Computed values

Within PBEsol, RbNaTa2O6 in Amm2, no. 38 (fixed KNaTa2O6 cell) is found to have a lowest optical phonon at the zone centre (negative if imaginary) of 46.93 cm⁻¹, a mean electronic relative permittivity of 5.523 and a long-wavelength refractive index (mean over directions) of 2.350.